Simulation summary

formula & case & functional & minimum adsorbate–surface C–Ir distance [Å] & minimum adsorbate–surface I–Ir distance [Å] & length of the longest C-H bond within the adsorbed species [Å] & adsorbate C–C bond length [Å] & intra-adsorbate C–I bond length [Å] \\
\hline
MeCp-precovered Ir(111) (1.9 ligands/nm²) with adsorbed CH$_3$CHI & 1.61 nm² of surface per periodic cell & rev-vdW-DF2 & 2.03 & 2.73 & 1.11 & 1.51 & 2.34 \\